- (2×1)-reconstructed Si(001) slab with the remaining surface sites capped by H atoms, reaction B(C2H5)2* → BH(C2H5)* + C2H4(g) (β-hydride elimination; the group's β H atom goes to the B atom that bore the alkyl) at the two atoms of one dimer (Si-B(C2H5)2 and Si-H), slab area 2.36 nm² per cell: r2SCAN+rVV10 μ_after − μ_before for the surface in this step (per cell, outward component, without any gaseous product) -0.10 e Å
- α-cristobalite SiO2(101) surface with 4.9 single silanol groups/nm², reaction O-AlEt2* + N2O → O-AlEt(OEt)* + N2 (oxidant's insertion; following O-H* + AlEt3 → O-AlEt2* + C2H6; the grafted Al is bonded to one O and one OH of the surface), slab area 1.63 nm² per cell: r2SCAN+rVV10 μ_after − μ_before for the surface in this step (per cell, outward component, without any gaseous product) 0.12 e Å
- Ge(100)-(2×1), with one H on each dimer atom, etch step (*Ge)2(*GeH)Ge• + CH3Cl(g) → (*Ge)2(*GeH)GeCl + CH3(g) (the dangling bond taking Cl from CH3Cl), 1.28 nm² cell: r2SCAN+rVV10 change in outward dipole moment per cell from the initial surface to the transition state 0.14 e Å, charge q on the reacting Ge at the TS geometry by Hirshfeld partitioning 0.07 e, charge q on the reacting C at the TS geometry by Hirshfeld partitioning -0.09 e, charge q on the reacting Cl at the TS geometry by Hirshfeld partitioning -0.10 e, outward dipole difference per cell, μ_final − μ_initial, between the surfaces after and before the step, with any gaseous product desorbed -0.20 e Å